First-principles data

compound  space group  system  functional  remark  result  observed
Zn2In2S5  R3m  -  HISS  -  theoretical largest eigenvalue gap in the neighborhood of the Fermi level 1.230 eV; theoretical HOMO-LUMO gap 1.230 eV  band gap = 2.65 eV (IIIa, 77 K, direct, E perpendicular to c, reflection)
CuHfPt2  No. 59  (100) surface, 9.1 Å film  DFT (LDA)  -  theoretical E_g 0.00 eV  -
Ag3Al7  -  (110)-oriented film, about 12 Å thick ({551} on the underlying cubic axes), with Co for the outermost Al  DFT-PBEsol  -  vacuum work function 4.47 eV  -
FeCo2SiGe  Pmma  -  AM05+SOC  -  average DOS within approximately ±0.4 eV of the Fermi level 0.873 states/eV per atom; highest spin magnetic moment among all atomic sites 2.020 μ_B; largest orbital moment magnitude on any atom 0.044 μ_B  -
Cu3PS4  Pmn21  Cr substituting for Cu (site 1 of 2), 16.7% Cr  DFT-HSE06  -  theoretical largest eigenvalue gap in the neighborhood of the Fermi level 1.514 eV; theoretical HOMO-LUMO gap 1.514 eV; total spin moment per cell 5 μ_B; highest spin magnetic moment among all atomic sites 4.007 μ_B  -
Ag3Al2Zn3  No. 12  (010) surface, 4.6 Å film  DFT-PBEsol  -  specific surface energy 0.89 J/m^2  -
Ca5Ge3O  No. 69  In atom occupying a Ge lattice site (site 3 of 3), 1 in 12  DFT (LDA)  doubtful: it includes the strain energy of another functional's geometry  ΔE_sub 0.49 eV  -
Ag4Sn  No. 87  -  SOGGA  -  average volume per atom 17.5 Å3/atom  -
ordered Sn0.5Ge0.5S0.5Se1.5  No. 12  neutral Sn on the S site, 24-atom cell, from the pure elements  vdW-DF-cx  doubtful: it includes the strain energy of another functional's geometry  formation energy E_f 0.68 eV  -
SrPtO3  Cmcm  neutral O vacancy (4-fold site), 30-atom cell, from the pure elements  LAK  doubtful: it includes the strain energy of another functional's geometry  formation energy E_f 2.71 eV  -
WCl4  C2/m  -  PET-MAD-S 1.6 (machine-learned potential)  doubtful: it includes the strain energy of another functional's geometry  ΔE_f -1.05 eV per atom  formation enthalpy = -443.5 kJ/mol
Ba4Br4Ge  No. 12  -  DFT-r2SCAN  -  length of lattice vector a 16.21 Å; unit-cell edge length b 4.836 Å; c 11.73 Å  -